CaGeO3 wollastonite by r2SCAN → ρ_calc 3.69 g/cm3, E_hull (compound itself excluded from the hull) 12 meV/atom, cohesive energy of the solid 5.42 eV/atom; vs experimental value: density 3.75 g/cm³ (wollastonite type)
SrIn4 (space group Imma) by r2SCAN, from the optical spectrum → plasma frequency of the Drude term 4.87 eV
NaCuCdS2 (space group P3m1) by r2SCAN (remark: without LO-TO splitting) → maximum zone-center phonon frequency (no LO-TO splitting) 263 cm^-1
LiSnP (space group R3m) by r2SCAN, of the electrons alone → optical index n 3.054, n_max − n_min 0.617
WIrGa (space group F-43m) by r2SCAN+rVV10 → formation energy from the elements -0.22 eV/atom
Mo2BC (space group Cmcm) by r2SCAN → v_F (rms) 5.08 10⁵ m/s
Na2BeI4 (space group Fddd) by r2SCAN+rVV10 → formation energy from the elements -1.07 eV/atom
Sr3N (space group P63/mcm) by r2SCAN → plasma energy (minimum over polarisation directions) 2.66 eV, flat-surface solar absorptance 51 %, negative of the ratio of the real to the imaginary part of the permittivity at 633 nm 0.24, reflectance (633 nm) 28 %, 633 nm reflectivity contrast between light polarizations 29 points
La3Ge2Br3 (space group C2/m) by r2SCAN → ρ_calc 5.49 g/cm3, E_hull (compound itself excluded from the hull) 38 meV/atom, cohesive energy of the solid 4.58 eV/atom, total density of states (TDOS) at E_F 0.31 per eV per atom
CaPd3P (space group Pm-3m) by PBEsol → atomic volume 18.5 Å^3/atom
Na2TlPb (space group Fm-3m) by r2SCAN → atomic volume 27.2 Å^3/atom
2H-BaNiO3 by HSE06 → calculated E_g 3.25 eV
Li11Ta3O9F4 (space group Cm) by r2SCAN+rVV10 with independent particles and HSE06's gap, where absorption reaches 1 per μm (remark: 0.64 eV above the gap) → threshold energy hν for an absorption coefficient of 1 per micron 3.35 eV
ScBC (space group P-6m2) by r2SCAN → net magnetic moment μ 0.00 μB per atom
BiSbTe (space group P3m1) by r2SCAN+rVV10 (remark: only rough, in a semimetal) → intermediate principal plasma energy normalized to the largest 1
MgPo6Te2 (space group P4/nmm) by r2SCAN, for the best-conducting or the mean polarisation → lowest plasmon energy (best-conducting or mean polarization) 4.32 eV